Calculated properties

Formula; Symmetry; System; Functional; Result
La3RuZn2; P4/mmm, no. 123; biaxial ε_∥ = -1.6%, (001) plane; DFT (r2SCAN); V/N 24.9 Å3/atom
CaZnTe2; P-31m; -; hybrid DFT (HSE06); highest phonon frequency at q = 0 for the cell used in the calculation 230.6 cm^-1